Calculations on a (010)-oriented Zr2TiC2 surface in C2/m (4.7 Å thin film) with DFT-LDA (remark: doubtful: it includes the strain energy of another functional's geometry) yield a surface energy σ of 2.08 J/m2.
With r2SCAN meta-GGA, we obtain for Ag3CuZn12 in P4/mmm a density of states N(E) averaged over approximately E_F ± 0.4 eV of 0.261 states/eV per atom.
With BLYP, we obtain for Ru2IrNiAl4 in R-3m a density of states N(E) averaged over approximately E_F ± 0.4 eV of 0.201 states/eV per atom.
Calculations on SrRhAuGa2 in P4/nmm with PET-MAD-S 1.6 (machine-learned potential) yield a cell volume per atom of 20.2 Å³ per atom.
Calculations on TiCu5Au4 in C2/m with EAM (force field) yield a cell volume per atom of 14.5 Å³ per atom.
Calculations on a (110)-oriented TiCoNiCu surface in P4mm (4.2 Å thin film) with DFT-LDA (remark: doubtful: the average over energy may be far from the value at the Fermi level itself, and can even change the other way) yield a density of states N(E) averaged over approximately E_F ± 0.2 eV of 0.971 states/eV per atom.
With MACE-MPA-0 (machine-learned potential), we obtain for Cs2TaBr6 in Fm-3m an isotropic shear modulus μ (Hill approximation) of 4.25 GPa, a VRH-averaged elastic modulus E of 11.02 GPa, a C11 of 16.43 GPa, a C12 of 5.35 GPa, a C44 of 3.56 GPa and a Poisson's ratio (Hill) of 0.297.
Calculations on the (110) surface of InGaBi2 in C2/m (8.5 Å film) with GGA-PBEsol yield a vacuum work function of 4.06 eV.
Calculations on TiTaMo2 in Cmcm with PET-OMAD-S (machine-learned potential) (remark: without LO-TO splitting) yield a top zone-centre optical mode of 272 cm⁻¹.
Calculations on a (11-20)-oriented MgB surface in R-3m (7.8 Å thin film) with r2SCAN meta-GGA yield a mean NN distance of 2.041 angstrom, a film thickness (nucleus to nucleus) of 6.551 angstrom and a minimum interatomic distance of 1.593 angstrom.
With HSE06 hybrid DFT, we obtain for Sr3YZn4 in P4/mmm a density of states N(E) averaged over approximately E_F ± 0.4 eV of 0.567 states/eV per atom.
Calculations on LaMnSiN in P4/nmm with r2SCAN meta-GGA yield a density of states N(E) averaged over approximately E_F ± 0.4 eV of 0.552 states/eV per atom, a spin polarization around the Fermi energy of -31.65 % and a largest local magnetic moment (spin contribution) of 2.446 μ_B.
Calculations on a (100)-oriented Ce2Pd2Pb surface in P4/mbm (3.9 Å thin film) with HSEsol yield a calculated VBM–CBM gap of 0.00 eV.
Calculations on a Zr-for-La substitution in La2Ir3CoSi4 in P-4m2 (sublattice concentration 1/6) with GAM yield a density of states N(E) averaged over approximately E_F ± 0.4 eV of 0.503 states/eV per atom.
With HSEsol, we obtain for a Se-for-Sb substitution (site 1 of 3) in ordered AlAs0.5Sb0.5 in Cm (sublattice concentration 1/8) a density of states N(E) averaged over approximately E_F ± 0.4 eV of 0.210 states/eV per atom.
Calculations on Mg19Sn2In3 in P1 (pair in the close arrangement) with r2SCAN+D3(BJ) (remark: doubtful) yield an energy of the pair relative to the two isolated defects of 0.187 eV.